DFT results

At the DFT-r2SCAN level, U2Pd2Sn [P4/mbm] shows a shear elastic modulus of 32 GPa and a tensile modulus of 87 GPa.
According to r²SCAN+rVV10, HgZrTeO6 [P42nm] has a shear elastic modulus of 58 GPa and a tensile modulus of 157 GPa.
According to DFT-r2SCAN, TiP [P63/mmc] has a shear elastic modulus of 98 GPa and a tensile modulus of 241 GPa.
According to r²SCAN+rVV10, SrEuAs2 [P-62m] has a shear elastic modulus of 26 GPa and a tensile modulus of 66 GPa.